* a-Si<sub>2</sub>N<sub>2</sub>O terminated by NH<sub>2</sub> (1.7 nm⁻²), OH (3.4 nm⁻²) and NH (3.4 nm⁻²), reacted HBr (split into Br (with no bond to the surface) and H (on N)), surface coverage 0.85 nm⁻²: r2SCAN on r2SCAN+rVV10 geometries (remark: one small patch, and a learned potential made the glass; the surface is metastable, as it has a lower form; other products may be lower) shift of the vacuum level by the adsorbate (relative to the adsorbate-free surface) 1.09 eV
* hydroxylated anatase TiO2(001), with 4.7 terminal OH per nm², adsorbed product of the step O-Ti(NMe2)3* + OH → O-Ti(NMe2)2(OH)* + NMe2 (earlier: Ti(NMe2)4 binds at O-H and loses NMe2 as HNMe2), coverage 0.78 per nm²: r2SCAN on r2SCAN+rVV10 geometries (remark: the real surface's full reconstruction is left out; the product may have lower forms) shift of the vacuum level by the adsorbate (relative to the adsorbate-free surface) -0.31 eV
* bare Si(100), with buckled dimers (p(2×2)), intact adsorbed MoCl5, coverage 0.85 per nm²: r2SCAN on r2SCAN+rVV10 geometries (remark: may be in another magnetic state; at best metastable, as a reacted form is lower) shift of the vacuum level by the adsorbate (relative to the adsorbate-free surface) 0.12 eV
* bare monoclinic HfO2(001), intact adsorbed SiMe2(NMe2)2, coverage 0.95 per nm²: r2SCAN on r2SCAN+rVV10 geometries (remark: the surface is metastable, as it has a lower form; a bond of the surface opens) shift of the vacuum level by the adsorbate (relative to the adsorbate-free surface) -1.12 eV
* fluorinated wurtzite ZnO(10-10), with 11.9 F per nm², reacted NF3 (split into NO (with O from the slab, with no bond to the surface) and 3 × F (on Zn)), coverage 0.75 per nm²: r2SCAN on r2SCAN+rVV10 geometries (remark: the surface is metastable, as it has a lower form; other products may be lower) shift of the vacuum level by the adsorbate (relative to the adsorbate-free surface) -1.10 eV
* amorphous Al<sub>2</sub>O<sub>3</sub> with 7.2 OH groups/nm², intact adsorbed Hf(OtBu)4, surface coverage 0.45 nm⁻²: r2SCAN on r2SCAN+rVV10 geometries (remark: one small patch, and a learned potential made the glass; the surface is metastable, as it has a lower form; partly dissociated, with a bond stretched by over 18%; a bond of the surface opens) shift of the vacuum level by the adsorbate (relative to the adsorbate-free surface) -0.41 eV